DFT results

| Compound | Space group | System | Functional | Remark | Result |
|---|---|---|---|---|---|
| LiYbSb | Pnma | - | r²SCAN+rVV10 | - | volumetric mass density 7.20 g/cm^3; decomposition energy ΔE_d (compound minus competing phases) -67 meV atom⁻¹; cohesive energy E_c 3.28 eV atom⁻¹; electronic DOS g(E_F) 0.30 per eV per atom |
| yttrium rhodium germanide (Y2Rh3Ge) | R-3m, no. 166 | wavelength: 1240, thickness: 10 | r²SCAN, for the best-conducting or the mean polarisation | above a zero of ε1 at 3.49 eV that is too damped to count | lowest plasmon resonance energy (max-conductivity or avg. polarization) 12.27 eV |
| scandium magnesium oxide (Sc2MgO) | R-3m, no. 166 | - | anisotropic Eliashberg theory in r²SCAN | - | anisotropic Eliashberg T_c (r2SCAN) 1.0 K |
| G-phase Ta6Fe16Si7 | Fm-3m | - | r²SCAN, with independent particles | - | film extinction coefficient at 365 nm 2.89; n_film(365 nm) 2.53 |